Calculated properties

1. Ti2CN [I41/amd], O migration by the interstitial mechanism, at rest O takes a site of N and pushes that atom out, at the highest saddle for diffusion in three dimensions, O next to 2 C and 4 Ti and 1 N: DFT (r2SCAN) closest O-C contact 1.71 Å, closest O-Ti contact 1.91 Å, closest O-N contact 2.22 Å, distance between the O atom and the closest C site of the perfect lattice 1.53 Å, O hop length 0.78 Å